formula  space group  case  functional  remark  result
HfO2  Pca21  interstitial Ta  DD-RSH-CAM  a lower state may be missing; a further charge may be stable; this method missed its lab check  most positive thermodynamically stable charge state 5 e; lower end of the stable charge-state range -1 e
tetragonal P42/nmc ZrO2 with Gd substituting 12.5% of the cation sites and charge-compensating vacancies on 3.12% of the O sites  -  epitaxial constraint: polar phase (111), biaxial strain -2%, orientation of lowest energy for this phase, 1 SQS, Zr28Gd4O62  r2SCAN  not checked against measurements; the tetragonal cell is distorted, and is tetragonal only on average; 4f levels left out  calculated E_gap (counting any defect levels) 4.4 eV
amorphous form of AlOF  -  reaction AlH* + 2 F* → Al vacancy + AlHF2(g) at a top Al atom (originally bonded to 4 F and 2 O), rebuilt surface geometry, in-plane cell area 1.39 nm²  HSE06-D3(BJ)//r²SCAN+rVV10  not checked against measurements; one site of one small amorphous model  energy cost of releasing the etch product from the surface into the gas phase 4.93 eV
reaction [Fe(C2H3N3)(H2O)5]³⁺ + C2H3N3 ⇌ [Fe(C2H3N3)2(H2O)4]³⁺ + H2O in aqueous solution  -  ligand, in any protonation state: 1,2,4-triazole  LC-ωPBE-D3(BJ)/SMD//B3LYP-D4 with no outer waters  the same calculation in ωB97M-V/SMD missed its lab check; the method's mean absolute error on like measurements is 8.8 log units  log stability constant (log₁₀ K) at 25 °C 2.3
gas-phase reaction FeCpH(CO)2 → FeCp(CO)2 + H  -  -  a collision-limit estimate on ωB97M(2)//PBE0-D3(BJ)  not checked against measurements; far from the other functionals  upper bound on log10(k∞/s⁻¹) at 200 °C -18.3; upper bound on log10(k∞/s⁻¹) at 300 °C -12.1; upper bound on log10(k∞/s⁻¹) at 400 °C -7.8
the third transition state in the aqueous cleavage of the Si-N bond of SiH(NH2)2-NHSiH3 (a cluster model of hydrogen-rich nitride or polysilazane) by OH⁻  -  3 further explicit waters, etchant at 1 mol/L, associative path; at this point: Si-N breaks  ωB97M-V/SMD//B3LYP-D4  -  Si–N(leaving group) Wiberg bond index 0.17; IAO partial charge of the central Si 1.51 e; IAO charge on the leaving N -0.99 e
cyclo[CH2CHCHCH2CHCHCHCH]* on Cu(111)  -  -  detailed balance with unit sticking on optB88-vdW//rev-vdW-DF2  the same calculation in rev-vdW-DF2 missed its lab check on binding energies  log10 k_des(200 °C) in s⁻¹ 9.7; log10 k_des(300 °C) in s⁻¹ 11.1; log10 k_des(400 °C) in s⁻¹ 12.0
elementary step *C6H6 → *cyclo[CCHCHCHCHCH] + *H on the Mo(321) facet  -  -  rev-vdW-DF2  -  TS C···H distance (bond cleavage) 1.57 Å; ν‡ (magnitude of the imaginary frequency, fixed slab) 975 cm-1; Bader charge on the adsorbate in the transition state (net) -1.43 e; ΔZPE‡ (forward) -0.18 eV